Simulation summary

r2SCAN gives Bi4Ni4Ti3 (I-42m) a largest squared electromechanical coupling factor for thickness-shear vibration of 2.2 %, a maximum effective transverse piezoelectric coefficient e_31,f of 0.64 C/m² and a largest piezoelectric energy harvesting (PEH) figure of merit of 1.6 GPa.